Simulation summary

At the PET-MAD-S 1.6 (machine-learned potential) level, monoclinic Sn$_4$Se$_3$SC$_4$N$_4$F$_4$ in Pm (remark: doubtful: it includes the strain energy of another functional's geometry) shows a ΔH$_{mix}$ relative to SnSCNF (Pnma) and SnSeCNF (Pnma) of 0.197 meV atom⁻¹.